Calculations on Cs2LiNbSe4 (cesium lithium niobium selenide) in Fddd, no. 70 with r2SCAN + SOC yield a SOC-induced valence-band spin splitting of 0.00 meV, a valence-band spin-splitting coefficient α of 0.00 eV Å, a conduction band spin-splitting energy of 0.00 meV and a spin-splitting parameter α of the conduction band of 0.00 eV Å.

With r2SCAN + SOC, we obtain for C6H5NO2S3 in P2_1/c, no. 14 a SOC-induced valence-band spin splitting of 0.00 meV, a valence-band spin-splitting coefficient α of 0.00 eV Å, a conduction band spin-splitting energy of 0.00 meV and a spin-splitting parameter α of the conduction band of 0.00 eV Å.

With r2SCAN + SOC, we obtain for CsTl2BrF2 in P21/m a SOC-induced valence-band spin splitting of 0.00 meV, a valence-band spin-splitting coefficient α of 0.00 eV Å, a conduction band spin-splitting energy of 0.00 meV and a spin-splitting parameter α of the conduction band of 0.00 eV Å.

Calculations on CsLiHfSe3 (cesium lithium hafnium selenide) in Cmcm, no. 63 with r2SCAN + SOC yield a SOC-induced valence-band spin splitting of 0.00 meV, a valence-band spin-splitting coefficient α of 0.00 eV Å, a conduction band spin-splitting energy of 0.00 meV and a spin-splitting parameter α of the conduction band of 0.00 eV Å.

With r2SCAN + SOC, we obtain for CsLiSi2O5 in P2_1, no. 4 a SOC-induced valence-band spin splitting of 5 meV and a conduction band spin-splitting energy of 0.00 meV.

Calculations on AgBiMo2O8 (silver bismuth molybdenum oxide) in I-4m2, no. 119 with r2SCAN + SOC yield a SOC-induced valence-band spin splitting of 1 meV and a conduction band spin-splitting energy of 0.00 meV.

Calculations on K2SnF6·H2O in Fddd, no. 70 with r2SCAN + SOC yield a SOC-induced valence-band spin splitting of 0.00 meV, a valence-band spin-splitting coefficient α of 0.00 eV Å, a conduction band spin-splitting energy of 0.00 meV and a spin-splitting parameter α of the conduction band of 0.00 eV Å.

With r2SCAN + SOC, we obtain for ZnSb2H4F16 in P-1, no. 2 a SOC-induced valence-band spin splitting of 0.00 meV, a valence-band spin-splitting coefficient α of 0.00 eV Å, a conduction band spin-splitting energy of 0.00 meV and a spin-splitting parameter α of the conduction band of 0.00 eV Å.

Calculations on digallium tetraiodide (GaI2) in R3c, no. 161 with r2SCAN + SOC yield a SOC-induced valence-band spin splitting of 0.00 meV, a valence-band spin-splitting coefficient α of 0.10 eV Å and a conduction band spin-splitting energy of 1 meV.

Calculations on C12H24N2O2 in P21/c with r2SCAN + SOC yield a SOC-induced valence-band spin splitting of 0.00 meV, a valence-band spin-splitting coefficient α of 0.00 eV Å, a conduction band spin-splitting energy of 0.00 meV and a spin-splitting parameter α of the conduction band of 0.00 eV Å.

Calculations on hydrogen (H) in Pa-3, no. 205 with r2SCAN + SOC yield a SOC-induced valence-band spin splitting of 0.00 meV, a valence-band spin-splitting coefficient α of 0.00 eV Å, a conduction band spin-splitting energy of 0.00 meV and a spin-splitting parameter α of the conduction band of 0.00 eV Å.

With r2SCAN + SOC, we obtain for Y3AlTe6 (yttrium aluminum telluride) in Cmc2_1, no. 36 a SOC-induced valence-band spin splitting of 0.00 meV, a conduction band spin-splitting energy of 0.00 meV and a spin-splitting parameter α of the conduction band of 0.07 eV Å.

With r2SCAN + SOC, we obtain for Ba2SrMoO6 (barium strontium molybdenum oxide) in I4/m, no. 87 a SOC-induced valence-band spin splitting of 0.00 meV, a valence-band spin-splitting coefficient α of 0.00 eV Å, a conduction band spin-splitting energy of 0.00 meV and a spin-splitting parameter α of the conduction band of 0.00 eV Å.

With r2SCAN + SOC, we obtain for Ac(OH)Br2 in P2_1/m, no. 11 a SOC-induced valence-band spin splitting of 0.00 meV, a valence-band spin-splitting coefficient α of 0.00 eV Å, a conduction band spin-splitting energy of 0.00 meV and a spin-splitting parameter α of the conduction band of 0.00 eV Å.

With r2SCAN + SOC, we obtain for RuAsTe in P2_1/c, no. 14 a SOC-induced valence-band spin splitting of 0.00 meV, a valence-band spin-splitting coefficient α of 0.00 eV Å, a conduction band spin-splitting energy of 0.00 meV and a spin-splitting parameter α of the conduction band of 0.00 eV Å.

Calculations on K2CeCu2S4 (potassium cerium copper sulfide) in C2/m, no. 12 with r2SCAN + SOC yield a SOC-induced valence-band spin splitting of 0.00 meV, a valence-band spin-splitting coefficient α of 0.00 eV Å, a conduction band spin-splitting energy of 0.00 meV and a spin-splitting parameter α of the conduction band of 0.00 eV Å.